DFT results

According to hybrid DFT (HSE06), an O vacancy with 2 La in place of 2 Hf beside it near the interface of orthorhombic HfO2(100) on amorphous SiO2 (depth into orthorhombic HfO₂ from interface 1: 0.7 Å) (remark: one site in one model; a lower state of another sort isn't counted; includes a wider rearrangement of the stack; a hybrid's energy for a metal is a doubtful reference; not checked against measurements) has a passivation reaction energy (negative if exothermic) exchanging atoms with double hcp La and hcp Hf (Fermi level at mid-gap of orthorhombic HfO2) of 0.08 eV.